First-principles data

formula, space group, theory, remark, V/N [Å³/atom]
ordered TiRu₂Sn₀.₇₅Ge₀.₂₅, Pm-3m, PBEsol, -, 14.7
NiAgBi2, P-3m1, PBEsol, -, 21.9
TiTlSn, P21/m, PBEsol, -, 23.4
AlRhRuNb, P4mm, r2SCAN, -, 14.5
Al₄PtNiRu₂, Cmmm, r2SCAN, -, 13.1
AlPd₆La₂, R-3m, MACE-MPA-0 (machine-learned potential), -, 19.5
Hf7TiTa4Fe4, C2/m, PBEsol, doubtful: it relaxed to a cell whose proportions differ from the given one's by over 8%, 16.9
Cu₂K₂Cs₈O₄TeS, I4/mmm, r2SCAN, -, 35.0
Ag₂Cu₂LaSi₂, P2/m, r2SCAN, -, 17.3
Ti₂N₂S, Cmc2₁, PET-MAD-S 1.6 (machine-learned potential), -, 18.4
Cu₂SiSe₃, Imm2, r2SCAN+D3(BJ)-ATM, -, 20.4
Zn₃NiZr₂, P6₃/mmc, PET-OMat-S (machine-learned potential), -, 16.0
VNbTa₂O₁₀, P-4m2, HSE06, -, 13.6
Sn₂Ni₃Cu₂, Cm, PBEsol, -, 14.8
Cd₂Mg₂AsSe₂I, P1, PBEsol, -, 29.3
Y₂C₃N₆, C2/m, MACE-MPA-0 (machine-learned potential), -, 13.0